{"compound": "Cu6MnO8", "space_group": "I4/mmm, No. 139", "method": "DFT-r2SCAN", "lattice constant a [Å]": 6.388, "lattice constant c [Å]": 9.030}
{"compound": "strontium iron niobate", "space_group": "P2_1/c, No. 14", "method": "DFT-HSE06", "remark": "not the ground state", "lattice constant a [Å]": 5.614, "lattice constant b [Å]": 5.598, "lattice constant c [Å]": 9.699, "density [g/cm³]": 5.612, "mean distance to the nearest neighbour [Å]": 2.094, "β of the conventional cell [°]": 125.4}
{"compound": "UPdSb2", "space_group": "P4/nmm, No. 129", "system": "point defect Ga_Sb (4-fold site), 1 in 16", "method": "DFT-PBEsol", "lattice constant a [Å]": 4.306, "lattice constant c [Å]": 9.368, "mean distance from the doped site to its 4 nearest neighbours [Å]": 2.602, "change in volume per atom [%]": -0.587}
{"compound": "TaNb2Si6", "space_group": "C222", "system": "Ga substituting for Si (next to 2 Nb, 9 Si and 3 Ta), 1 in 24", "method": "DFT-r2SCAN", "lattice constant a [Å]": 4.794, "lattice constant b [Å]": 8.306, "lattice constant c [Å]": 6.588, "mean distance from the doped site to its 14 nearest neighbours [Å]": 2.864, "change in volume per atom [%]": 0.513}
{"compound": "InGa6As7", "space_group": "Cm, No. 8", "method": "DFT-r2SCAN", "lattice constant a [Å]": 7.014, "lattice constant b [Å]": 4.048, "lattice constant c [Å]": 23.32}
{"compound": "Zn2SeTe", "space_group": "P3m1, No. 156", "system": "point defect Sb_Zn (next to 1 Se and 3 Te), 1 in 18", "method": "DFT-r2SCAN", "lattice constant a [Å]": 4.171, "lattice constant c [Å]": 6.980, "mean distance from the doped site to its 4 nearest neighbours [Å]": 2.909, "change in volume per atom [%]": 2.516}
{"compound": "MgCd4S5", "space_group": "Cm, No. 8", "system": "point defect P_S (site 2 of 5), 1 in 15", "method": "DFT-r2SCAN", "lattice constant a [Å]": 7.143, "lattice constant b [Å]": 4.169, "lattice constant c [Å]": 16.88, "mean distance from the doped site to its 4 nearest neighbours [Å]": 2.557, "change in volume per atom [%]": 0.436}
{"compound": "NbV2Ga2", "system": "(001) film, about 10 Å thick ({110} on the underlying tetragonal axes)", "method": "DFT-PBEsol", "lattice constant a [Å]": 3.343, "lattice constant b [Å]": 9.010, "mean distance to the nearest neighbour [Å]": 2.554, "height between the outermost atoms [Å]": 8.131}